r2SCAN gives Ga6Zn12Au [R-3, rhombohedral] a formation energy of 0.05 eV per atom.
r2SCAN predicts that HfY4P5 [I4/mmm, tetragonal] has a formation energy of -1.75 eV per atom.
r2SCAN predicts that Sn2RhZr6 [P-62m, hexagonal] has a formation energy of -0.58 eV per atom.
r2SCAN gives Zr2Mn2In [Cmmm] a formation energy of -0.15 eV per atom.
r2SCAN+U predicts that Ca12Co7ScO24 [C2] has a formation energy of -2.51 eV per atom.
r2SCAN predicts that AuYS2 [Pnma, orthorhombic] has a formation energy of -1.51 eV per atom.
r2SCAN+rVV10 gives RhLaTe [F-43m, cubic] a formation energy of -1.26 eV per atom.
r2SCAN gives SnInTi6 [Amm2, orthorhombic] a formation energy of -0.26 eV per atom.
r2SCAN gives MnCrWTa [F-43m, cubic] a formation energy of 0.05 eV per atom.
r2SCAN gives Cu8Ti [I4/mmm, tetragonal] a formation energy of 0.03 eV per atom.
r2SCAN+U gives SrCoO3 [R-3m] a formation energy of -1.86 eV per atom.
r2SCAN+rVV10 predicts that PSeS3 [P21/c, monoclinic] has a formation energy of -0.09 eV per atom.
r2SCAN predicts that NiBaS2 [Cmcm, orthorhombic] has a formation energy of -1.43 eV per atom.
r2SCAN gives Zn2Mg4Ca [R-3m, rhombohedral] a formation energy of -0.09 eV per atom.
r2SCAN+U gives AmCoCu2Ba2O7 [Pmmm, orthorhombic] a formation energy of -2.09 eV per atom.
r2SCAN+rVV10 predicts that SnThTe3 [P21/m, monoclinic] has a formation energy of -0.95 eV per atom.
r2SCAN+U gives MnZnO3 [C2/m, monoclinic] a formation energy of -1.73 eV per atom.
r2SCAN gives Rh5Ti2Ge [Pbam, orthorhombic] a formation energy of -0.85 eV per atom.
r2SCAN predicts that GaIrZr2 [P21/m, monoclinic] has a formation energy of -0.84 eV per atom.
r2SCAN+rVV10 predicts that PdCa2Sb2 [C2/m, monoclinic] has a formation energy of -0.99 eV per atom.
r2SCAN+U predicts that NpRb3F7 [Cm, monoclinic] has a formation energy of -3.48 eV per atom.
r2SCAN+U predicts that MgV3O13P3 [P21/m, monoclinic] has a formation energy of -2.59 eV per atom.
r2SCAN+U predicts that V5Li3O10 [P-1, triclinic] has a formation energy of -2.45 eV per atom.
r2SCAN predicts that PdCoLa3 [P21/c, monoclinic] has a formation energy of -0.30 eV per atom.
r2SCAN gives AlCuPdHf [P-6m2, hexagonal] a formation energy of -0.59 eV per atom.
r2SCAN gives Sc4RhAg2In [R-3m] a formation energy of -0.54 eV per atom.
r2SCAN predicts that Ag2O2F3 [P-1, triclinic] has a formation energy of -0.84 eV per atom.
r2SCAN+rVV10 predicts that Gd2AsIBr [P3m1, trigonal] has a formation energy of -1.81 eV per atom.
r2SCAN gives Ta2Nb3Mo [Cmmm] a formation energy of -0.04 eV per atom.
r2SCAN predicts that InCaN [P4/nmm, tetragonal] has a formation energy of -0.69 eV per atom.
r2SCAN+U+rVV10 predicts that NiRbAsCl6 [P312, trigonal] has a formation energy of -1.16 eV per atom.
r2SCAN gives U2PaRb3O9 [P-3m1, trigonal] a formation energy of -3.24 eV per atom.